First-principles data

crystal & space group & theory & volume [A^3/atom] \\
\hline
Yb2Pd2Cd & P4/mbm & r2SCAN & 21.7 \\